| compound | space group | functional | remark | result |
|---|---|---|---|---|
| AsGa<sub>6</sub>P<sub>5</sub> | P-4m2 | DFT (r2SCAN) | without LO-TO splitting | highest Γ-point phonon frequency 388 cm⁻¹ |
| AlPSSi | P3m1 | HSE06+D3(BJ) | - | volume 20 Å^3/atom |